Computed values

DFT-LDA predicts that rhombohedral Rb₂O₆IBr in R3m, no. 160 has an effective mass of electrons of 0.52 m₀.